Simulation summary

According to GGA-PBEsol, orthorhombic Ba2SrS3 (Immm) has a bulk modulus of 48 GPa. At the optB88-vdW level, rhombohedral Sc2CF2 (R-3m) (+0.75% equibiaxial strain in (0001)) shows a computed smallest direct gap of 1.478 eV. At the GGA-PBEsol level, monoclinic Ba2MgO2Cl2 (C2/m) shows a formation energy of -2.57 eV per atom. According to r2SCAN+D4, rhombohedral Li2MgZnN2 (R3m) (applied [11-20]–[1-100] shear of +3%) has an energy relative to the unstrained cell of 2.572 meV/atom and a shear stress of 2.809 GPa.